Task: estimate the r2SCAN result for Tl₂CaO₂ (P-3m1, #164).
Answer: magnetic moment 0.0 μB per atom

Task: estimate the r2SCAN+rVV10 result for KTlIn₂TeSe₃ (P2₁, #4).
Answer: magnetic moment 0.0 μB per atom

Q: What does r2SCAN give for BeSiN2 (R3m)?
A: The formation energy is -1.2 eV per atom.

Q: What does r2SCAN give for Sc₄Ru₃Al (Im-3m, #229)?
A: The calculated band gap is 0.0 eV.